{"compound": "BrSbSe", "space_group": "Pnma", "method": "HSE06+D3", "magnetic moment [μB per atom]": 0.0}
{"compound": "CuPt6U", "space_group": "P4/mmm", "method": "r²SCAN", "magnetic moment [μB per atom]": 0.0}
{"compound": "Y5Ge2O12", "space_group": "C2/m", "method": "r²SCAN", "magnetic moment [μB per atom]": 0.1}
{"compound": "Cd4MgSc3", "space_group": "P4/mmm", "method": "r²SCAN", "remark": "the magnetic order is undecided", "magnetic moment [μB per atom]": 0.0}
{"compound": "SrMgFe(PO4)2", "space_group": "P-1", "method": "r²SCAN+U", "magnetic moment [μB per atom]": 0.0}
{"compound": "HgMg2S4Zn", "space_group": "I-42m", "method": "r²SCAN", "magnetic moment [μB per atom]": 0.0}
{"compound": "C3HfTi5", "space_group": "C2/m", "method": "r²SCAN", "magnetic moment [μB per atom]": 0.0}
{"compound": "InGaSeS2", "space_group": "Cmc21", "method": "HSE06", "magnetic moment [μB per atom]": 0.0}
{"compound": "Ga2O6U", "space_group": "P-31m", "method": "r²SCAN+U", "magnetic moment [μB per atom]": 0.0}
{"compound": "Ti7W8", "space_group": "P42/mnm", "method": "r²SCAN", "magnetic moment [μB per atom]": 0.0}
{"compound": "BiCaLaO6Sr", "space_group": "Pc", "method": "r²SCAN+rVV10", "magnetic moment [μB per atom]": 0.0}
{"compound": "zircon-type GeO4Th", "method": "r²SCAN", "magnetic moment [μB per atom]": 0.0}
{"compound": "Ge3Mg2O8", "space_group": "C2/m", "method": "r²SCAN+rVV10", "magnetic moment [μB per atom]": 0.0}
{"compound": "Co4CuInS8", "space_group": "F-43m", "method": "r²SCAN", "magnetic moment [μB per atom]": 0.0}
{"compound": "Co3Fe2Mn", "space_group": "P-3m1", "method": "r²SCAN", "magnetic moment [μB per atom]": 2.3}
{"compound": "CsCuSe2", "space_group": "P21/c", "method": "r²SCAN", "magnetic moment [μB per atom]": 0.0}
{"compound": "chalcopyrite ZnSnAs2", "space_group": "I-42d", "method": "r²SCAN", "magnetic moment [μB per atom]": 0.0}
{"compound": "ScHfN", "space_group": "P3m1", "method": "r²SCAN", "remark": "the magnetic order is undecided", "magnetic moment [μB per atom]": 0.1}
{"compound": "Al2Te3", "space_group": "Cc", "method": "r²SCAN", "magnetic moment [μB per atom]": 0.0}
{"compound": "HoRuSi2", "space_group": "P21/m", "method": "r²SCAN", "remark": "4f moments left out", "magnetic moment [μB per atom]": 0.0}
{"compound": "LaPt2Si", "space_group": "Cmcm", "method": "r²SCAN", "magnetic moment [μB per atom]": 0.0}
{"compound": "eta-carbide-type OZn3Zr3", "method": "PBEsol", "magnetic moment [μB per atom]": 0.0}
{"compound": "AsLa2Sn", "space_group": "Cmcm", "method": "r²SCAN", "magnetic moment [μB per atom]": 0.0}
{"compound": "half-Heusler CuMgSn", "method": "r²SCAN", "magnetic moment [μB per atom]": 0.0}